According to rev-vdW-DF2, Sc2AsSe [P63/mmc] (using the Sc2AsTe cell parameters) has a D(E) averaged from about 0.2 eV below to about 0.2 eV above E_F of 0.582 states/eV per atom.